In the lab, GeO2 (phase not stated) shows a formation enthalpy of -131.7 kcal/mol (298 K). According to SevenNet-0 (machine-learned potential), GeO$_2$ (germanium(IV) oxide) (C2/m) has an enthalpy of formation of -1.6 eV per atom.